Computed values

single-layer SiS with the SnS-type structure (structure relaxed starting from a polar configuration) was studied in LDA (remark: not checked against measurements; another form is lower than the polar one), where its lattice constant along the armchair axis equals 4.461 Å, its lattice constant along the zigzag axis equals 3.301 Å, its thickness between its outer atomic planes equals 2.45 Å and its polar displacement of the metals along the armchair axis equals 0.678 Å.